DFT results

crystal; space group; functional; r2SCAN gap with the coupling [eV]; lab value
C₇H₅BrO₃; P1̄, triclinic; r2SCAN with spin–orbit coupling; 2.84; -
CuHfNS; R3̄m, rhombohedral; r2SCAN with spin–orbit coupling; 1.08; -
NiPd₃S₄; P4₂/m, tetragonal; r2SCAN with spin–orbit coupling; 0.26; -
C₁₆H₁₁N₄O₃Re; P1̄, triclinic; r2SCAN with spin–orbit coupling; 1.94; -
Rb2Zn3S4; Ibam; r2SCAN with spin–orbit coupling; 3.27; -
TlBiCr2O8; P-3; r2SCAN with spin–orbit coupling; 2.11; -
BaAg₄S₃; Cmcm, orthorhombic; r2SCAN with spin–orbit coupling; 0.61; -
La₂I₃Cl₃; P6̄, hexagonal; r2SCAN with spin–orbit coupling; 2.85; -
CsTaOCl4; C2; r2SCAN with spin–orbit coupling; 3.31; -
Zn₂TeS; Cm, monoclinic; r2SCAN with spin–orbit coupling; 1.52; ZnS0.5Te0.5 (alloy): band gap 2.36 eV
C₈H₁₈N₄O₄; P2₁/c, monoclinic; r2SCAN with spin–orbit coupling; 3.09; -
Ba(SeH)F; Amm2, orthorhombic; r2SCAN with spin–orbit coupling; 3.19; -
CaAl12Si4O27; P-3; r2SCAN with spin–orbit coupling; 6.45; -
ZnPtF₆; P3̄1c, trigonal; r2SCAN with spin–orbit coupling; 2.47; -
K₃Ba₂PaO₆; C2/m, monoclinic; r2SCAN with spin–orbit coupling; 3.55; -
LaY2ScSe6; R3; r2SCAN with spin–orbit coupling; 2.12; -